HSE06 predicts that K2ThP2 (P-3m1, no. 164) has a calculated lowest direct bandgap of 1.93 eV. r2SCAN predicts that L21 LuAu2In has an occupied Au d-band center of -5.03 eV.